Simulation summary

At the PBEsol+DMFT level, the (110) surface plane of tetragonal FeRh2Al3 (P4/mmm, No. 123) (4.1 Å thick film) shows a highest long-lived on-site d-electron moment in the paramagnetic (PM) phase of 1.802 μB and a largest unscreened (instantaneous) d-shell local moment of 2.277 μB.

According to PBEsol+DMFT, Co5WSi4 (P4/mmm) has a highest long-lived on-site d-electron moment in the paramagnetic (PM) phase of 0.256 μB, a largest unscreened (instantaneous) d-shell local moment of 1.373 μB and a QP mass enhancement of 1.425.

According to PBEsol+DMFT, the (110) surface plane of tetragonal Zr5VRu4 (P4/mmm, No. 123) (4.6 Å thick film) (remark: not the ground state) has a highest long-lived on-site d-electron moment in the paramagnetic (PM) phase of 0.580 μB, a largest unscreened (instantaneous) d-shell local moment of 2.073 μB and a QP mass enhancement of 1.145.

At the PBEsol+DMFT level, Sn-site Ga (Ga_{Sn}) in trigonal NiAuSnSb (P3m1, No. 156) (sublattice concentration 1/9) shows a highest long-lived on-site d-electron moment in the paramagnetic (PM) phase of 0.048 μB and a largest unscreened (instantaneous) d-shell local moment of 0.955 μB.

At the PBEsol+DMFT level, PdAgTl2Cl6 (Fm-3m) shows a highest long-lived on-site d-electron moment in the paramagnetic (PM) phase of 0.274 μB and a largest unscreened (instantaneous) d-shell local moment of 1.065 μB.

At the PBEsol+DMFT level, B-site Pd (Pd_{B}) (site 2 of 4) in β-B3Si (sublattice concentration 1/24) shows a highest long-lived on-site d-electron moment in the paramagnetic (PM) phase of 0.039 μB and a largest unscreened (instantaneous) d-shell local moment of 0.789 μB.

At the PBEsol+DMFT level, Ti-site Mn (Mn_{Ti}) in cubic Ti2CrCo (Fm-3m, No. 225) (sublattice concentration 1/16) shows a highest long-lived on-site d-electron moment in the paramagnetic (PM) phase of 1.462 μB and a largest unscreened (instantaneous) d-shell local moment of 2.620 μB.

According to PBEsol+DMFT, Al-site Pb (Pb_{Al}) (site 2 of 2) in tetragonal Fe4Al3Ge (P4/mmm, No. 123) (sublattice concentration 1/12) has a highest long-lived on-site d-electron moment in the paramagnetic (PM) phase of 0.523 μB and a largest unscreened (instantaneous) d-shell local moment of 1.719 μB.

According to PBEsol+DMFT, As-site Si (Si_{As}) in tetragonal Pd5CuAs (P4/mmm, No. 123) (sublattice concentration 1/4) has a highest long-lived on-site d-electron moment in the paramagnetic (PM) phase of 0.014 μB and a largest unscreened (instantaneous) d-shell local moment of 0.693 μB.

According to PBEsol+DMFT, the (10-10) surface plane of trigonal NbMo2 (P-3m1, No. 164) (7.8 Å thick film) has a highest long-lived on-site d-electron moment in the paramagnetic (PM) phase of 0.144 μB, a largest unscreened (instantaneous) d-shell local moment of 1.819 μB and a QP mass enhancement of 1.122.

According to PBEsol+DMFT, PdS2 (Pnnm) has a highest long-lived on-site d-electron moment in the paramagnetic (PM) phase of 0.108 μB, a largest unscreened (instantaneous) d-shell local moment of 0.908 μB and a QP mass enhancement of 1.145.

According to PBEsol+DMFT, S-site P (P_{S}) in tetragonal Cd4MnS4Se (I-4, No. 82) (25% P substitution) has a highest long-lived on-site d-electron moment in the paramagnetic (PM) phase of 4.312 μB and a largest unscreened (instantaneous) d-shell local moment of 4.398 μB.

At the PBEsol+DMFT level, rhombohedral YScRu3Ni (R3m, No. 160) shows a highest long-lived on-site d-electron moment in the paramagnetic (PM) phase of 0.137 μB, a largest unscreened (instantaneous) d-shell local moment of 1.536 μB and a QP mass enhancement of 1.209.

According to PBEsol+DMFT, a neutral N vacancy (next to 2 Hf and 4 Ti) in Hf3TiN4 (P4/mmm) (32-atom cell) has a highest long-lived on-site d-electron moment in the paramagnetic (PM) phase of 0.141 μB and a largest unscreened (instantaneous) d-shell local moment of 1.489 μB.

At the PBEsol+DMFT level, Cr substituting for Ca in scheelite-type CaMoO4 (I41/a) (1 in 4) shows a highest long-lived on-site d-electron moment in the paramagnetic (PM) phase of 3.893 μB and a largest unscreened (instantaneous) d-shell local moment of 3.943 μB.

According to PBEsol+DMFT, monoclinic CsCrP2S7 (C2, No. 5) has a highest long-lived on-site d-electron moment in the paramagnetic (PM) phase of 3.136 μB and a largest unscreened (instantaneous) d-shell local moment of 3.333 μB.

At the PBEsol+DMFT level, neutral Gd on the Fe site (Gd_{Fe}) in tetragonal GdFe2B2 (I4/mmm, No. 139) (25-atom simulation cell) shows a highest long-lived on-site d-electron moment in the paramagnetic (PM) phase of 0.769 μB and a largest unscreened (instantaneous) d-shell local moment of 1.866 μB.

According to PBEsol+DMFT, tetragonal FeNi5Ga2 (I4/mmm, No. 139) has a highest long-lived on-site d-electron moment in the paramagnetic (PM) phase of 2.587 μB and a largest unscreened (instantaneous) d-shell local moment of 2.787 μB.

At the PBEsol+DMFT level, tetragonal TiHg2Cd (P4/mmm, No. 123) shows a highest long-lived on-site d-electron moment in the paramagnetic (PM) phase of 0.893 μB and a largest unscreened (instantaneous) d-shell local moment of 1.986 μB.

At the PBEsol+DMFT level, the (100) surface of Ti2IrO5 (C2/m) (9.6 Å film) shows a highest long-lived on-site d-electron moment in the paramagnetic (PM) phase of 0.000 μB, a largest unscreened (instantaneous) d-shell local moment of 1.247 μB and a QP mass enhancement of 1.002.

At the PBEsol+DMFT level, tetragonal Mn2NiAl3 (P4/mmm, No. 123) shows a highest long-lived on-site d-electron moment in the paramagnetic (PM) phase of 2.506 μB and a largest unscreened (instantaneous) d-shell local moment of 2.929 μB.

According to PBEsol+DMFT, the (010) surface plane of orthorhombic FeCoSi (Pnma, No. 62) (5.6 Å thick film) has a highest long-lived on-site d-electron moment in the paramagnetic (PM) phase of 2.099 μB and a largest unscreened (instantaneous) d-shell local moment of 2.456 μB.

At the PBEsol+DMFT level, As substituting for Sb (3-fold site) in KV3Sb5 (P6/mmm) (1 in 15) shows a highest long-lived on-site d-electron moment in the paramagnetic (PM) phase of 0.317 μB and a largest unscreened (instantaneous) d-shell local moment of 1.914 μB.

At the PBEsol+DMFT level, Hf-site vanadium (site 1 of 2) in monoclinic Hf3SnS8 (P2/m, No. 10) (sublattice concentration 1/6) shows a highest long-lived on-site d-electron moment in the paramagnetic (PM) phase of 1.150 μB and a largest unscreened (instantaneous) d-shell local moment of 1.923 μB.

At the PBEsol+DMFT level, monoclinic Y3Mn2Ge7 (P2/m, No. 10) shows a highest long-lived on-site d-electron moment in the paramagnetic (PM) phase of 0.478 μB and a largest unscreened (instantaneous) d-shell local moment of 1.996 μB.

According to PBEsol+DMFT, monoclinic Mo3VS6Se2 (Cm, No. 8) has a highest long-lived on-site d-electron moment in the paramagnetic (PM) phase of 0.247 μB and a largest unscreened (instantaneous) d-shell local moment of 1.793 μB.

According to PBEsol+DMFT, a neutral O interstitial defect (O_{i}) in L12 CrNi3 (32-atom simulation cell) has a highest long-lived on-site d-electron moment in the paramagnetic (PM) phase of 3.069 μB and a largest unscreened (instantaneous) d-shell local moment of 3.450 μB.

At the PBEsol+DMFT level, S-site P (P_{S}) (4-fold site) in monoclinic MgMnBi2S4Br2 (C2/m, No. 12) (sublattice concentration 1/12) (remark: not the ground state) shows a highest long-lived on-site d-electron moment in the paramagnetic (PM) phase of 4.797 μB and a largest unscreened (instantaneous) d-shell local moment of 4.818 μB.

At the PBEsol+DMFT level, tetragonal Ta4NiPt (I422, No. 97) shows a highest long-lived on-site d-electron moment in the paramagnetic (PM) phase of 0.036 μB, a largest unscreened (instantaneous) d-shell local moment of 1.078 μB and a QP mass enhancement of 1.028.

According to PBEsol+DMFT, S-site Br (Br_{S}) (4-fold site) in cubic V4AlS8 (F-43m, No. 216) (sublattice concentration 1/16) has a highest long-lived on-site d-electron moment in the paramagnetic (PM) phase of 1.391 μB and a largest unscreened (instantaneous) d-shell local moment of 2.181 μB.

At the PBEsol+DMFT level, orthorhombic Rh3Ni (Fmmm, No. 69) shows a highest long-lived on-site d-electron moment in the paramagnetic (PM) phase of 0.282 μB, a largest unscreened (instantaneous) d-shell local moment of 1.304 μB and a QP mass enhancement of 1.481.

According to PBEsol+DMFT, the (100) surface plane of monoclinic Mg2V3O8 (C2/m, No. 12) (4.9 Å thick film) has a highest long-lived on-site d-electron moment in the paramagnetic (PM) phase of 0.902 μB, a largest unscreened (instantaneous) d-shell local moment of 1.564 μB and a QP mass enhancement of 3.696.